Simulation summary

formula  system  functional  remark  adsorption energy, defined as E(adsorbate/surface) − E(surface) − E(free adsorbate) [eV]
thiophene adsorbed on dried amorphous SiO2, with strained, exposed Si and 1.4 free OH per nm²  not dissociated, surface concentration 0.69E14 cm-2  HSE06-D3//r2SCAN+rVV10  the same calculation in r2SCAN+rVV10 missed its lab check; one small patch, and a learned potential made the glass; the surface is metastable, as it has a lower form  -0.73